First-principles data

## pristine palladium (110) surface, recoil ejection of Pd from the surface, kick along the outward normal to the Pd atom, which has 7 Pd-Pd bonds to the surface and is outermost, 0.86 nm² cell at 0 K
r2SCAN results
mean length of its Pd-Pd bonds to the surface (before the kick): 2.71 Å
net Bader charge of the kicked palladium atom prior to recoil: -0.02 e
average Bader charge on the bonded Pd neighbours prior to recoil: 0.00 e